DFT results

With r2SCAN+rVV10, we obtain for Ru3Co3Ge2Si in P-62m a net spin moment of 0.75 Bohr magnetons per atom.

With HSE06, we obtain for AlGaRh2Ta2 in Amm2 a DOS near EF (about ±0.4 eV) of 0.368 states/eV per atom.

Calculations on a Cu-on-Pd substitution (next to 2 Fe, 4 Pd and 6 Pt) in Pd5Pt5Fe2 in C2/m (sublattice concentration 1/15) with r2SCAN yield a DOS near EF (about ±0.4 eV) of 0.758 states/eV per atom, a spin polarization around the Fermi energy of -17.23 %, a total spin moment ms of the cell of 29.95 Bohr magnetons and a largest local spin magnetic moment μ_spin of 3.560 Bohr magnetons.

Calculations on the (100) surface of LaRu2GeP in I4mm (6.2 Å film) with HSE06 (remark: doubtful: it includes the strain energy of another functional's geometry) yield a surface energy γ of 1.99 J/m².